Simulation summary

BaCaF2 (R-3m)
functional: r2SCAN
remark: without LO-TO splitting
highest Γ-point phonon frequency: 313 cm^-1

cubic RhCu2Al (F-43m)
functional: PET-OMat-S (machine-learned potential)
enthalpy of formation: -0.4 eV atom⁻¹

orthorhombic Mg2Cd3S5 (Imm2), +2% (100) biaxial strain
functional: r2SCAN
V/N: 25 Å3/atom

2H-metallic silver, applied [11-20]–[0001] shear of +2.25%
functional: EAM (force field)
energy difference ΔE with respect to the unstrained lattice: 0.806 meV per atom
τ: 0.677 GPa